DFT results

According to DFT-r2SCAN, a neutral N interstitial in Y4GaN3 (space group P63/mmc) (48-atom cell, from the pure elements) has a defect formation energy of -0.06 eV.